When the point defect Sb_Ir (next to 3 Ir and 7 Si) in Ir4Si5 (P2_1/m) (1 of 16 replaced) is calculated with MS-B86bl (remark: doubtful: it includes the strain energy of another functional's geometry), the substitution energy E_sub is 4.65 eV. When the point defect Zr_Ca in CaYNi2As2 (P-3m1) (1 of 4 replaced) is calculated with r2SCAN+SOC, the substitution energy E_sub is 0.32 eV. We ran r2SCAN on Mn substituting for Ni in NiAgCu2Al6 (P3m1) (1 in 4) and found that its substitution energy E_sub is 0.95 eV. We ran r2SCAN+rVV10 on the point defect I_S (site 3 of 3) in Cd6S5Se (Pmmm) (1 of 20 replaced) (remark: doubtful: it includes the strain energy of another functional's geometry) and found that its substitution energy E_sub is 0.61 eV. We ran r2SCAN+rVV10 on Al substituting for Pb (site 1 of 2) in PbCdSe2 (C2/m) (1 in 12) (remark: doubtful: it includes the strain energy of another functional's geometry) and found that its substitution energy E_sub is 0.50 eV. We ran PBEsol+D3 on the point defect Pb_Al in SrAl2P2 (P6_3/mmc) (1 of 12 replaced) (remark: doubtful: it includes the strain energy of another functional's geometry) and found that its substitution energy E_sub is 1.43 eV. When the point defect N_C in Si3C (P-6m2) (1 of 8 replaced) is calculated with HSE06, the substitution energy E_sub is 0.30 eV. We ran vdW-DF-C09 on the point defect Si_Al (next to 2 Al and 6 Au) in La2Au7Al3 (P2/m) (1 of 6 replaced) (remark: doubtful: it includes the strain energy of another functional's geometry) and found that its substitution energy E_sub is 0.58 eV. When the point defect Mo_V in Zr2V3Ir (R-3m) (1 of 12 replaced) is calculated with PBEsol, the substitution energy E_sub is 0.15 eV. When the point defect Re_In in zinc-blende InAs (1 of 16 replaced) is calculated with PET-OMat-S+D3(BJ) (machine-learned potential), the substitution energy E_sub is 2.85 eV. We ran HSE06 on the point defect Ga_Si in Ba2SiS4 (P2_1/m) (1 of 4 replaced) (remark: doubtful: it includes the strain energy of another functional's geometry) and found that its substitution energy E_sub is 2.12 eV. When As substituting for N (site 1 of 3) in N5S5Cl (C2/c) (1 in 20) is calculated with rVV10, the substitution energy E_sub is -0.21 eV.